HSE06 on r2SCAN geometries predicts that a metal with a share of the trapped electrons at interstitial H (charge -1; with two electrons trapped on metals) in amorphous In-Ga-Zn oxide (In:Ga:Zn = 1:3:6) (remark: such values missed their lab check; a learned potential made the glass; some sites may ionize in a larger cell; most sites include a lasting rearrangement of the glass; most sites are probably less stable than at charge +1) has a site-averaged magnitude of the ⁶⁷Zn NMR quadrupolar coupling C_Q (29 such Zn sites) of 21.5 MHz, a smallest absolute ⁶⁷Zn quadrupole coupling constant C_Q among 29 sites occupied by Zn of 7.4 MHz, an unsigned ⁶⁷Zn QCC (C_Q), max. over 29 Zn sites of 42.4 MHz and a spread (1 s.d.) in the absolute value of the nuclear quadrupole coupling constant C_Q of ⁶⁷Zn among 29 sites where the atom is zinc of 7.9 MHz.